First-principles data

crystal  case  functional  Al–F distance (bond formed in the reaction) [Å]  Al-F MBO (bond formed on reaction)
ligand-transfer intermediate in the gas-phase reaction Rh(CH3)3F3 + Al(CH3)3 → Rh(CH3)4F2 + Al(CH3)2F  doublet, whose only reacting bonds are the old Rh-F and the new Al-F  ωB97X-D3(BJ)  1.77  0.68